DFT results

RPBE run on Co on the Al site at the coincidence interface between NiAl(110) and O-terminated α-quartz SiO2(0001), solute coverage 1 atom per 1.74 nm², 15:8 coincidence cell, 30° rotation, SiO2 strained 2.9% and 0.8% (remark: not checked against measurements; an idealized interface, with no sites tried inside the SiO2; the partner has distorted) finished: segregation energy from a substitutional site in bulk NiAl (negative if bound) (most stable site) = -0.22 eV
RPBE run on Co-for-Al substitution at the Σ9 (221)[1-10] STGB of CsCl-type NiAl, solute coverage of one atom per 0.74 nm² (remark: not checked against measurements) finished: segregation energy from a substitutional site in bulk NiAl (negative if bound) (most stable site) = -0.28 eV